Formula; Theory; Remark; 0 K bond dissociation energy [eV]
reaction LaCl2(SH)(g) → LaCl2(g) + SH(g); B2GP-PLYP-D3(BJ)//ωB97X-D3(BJ); not checked against measurements; 3.94
the gas-phase dissociation InMe(NiPr2) → In(NiPr2) + CH3; r2SCAN-D4//ωB97X-D3(BJ); not checked against measurements; 0.67
the gas-phase dissociation Pt(MeCp)Me → Pt(MeCp) + CH3; B2GP-PLYP-D3(BJ)//ωB97X-D3(BJ); "not checked against measurements; a ground state's spin is unsure"; 2.93
gas-phase dissociation GaCl2(OPh) → GaCl2 + OPh; B2GP-PLYP-D3(BJ)//ωB97X-D3(BJ); "not checked against measurements; spin-contaminated"; 3.17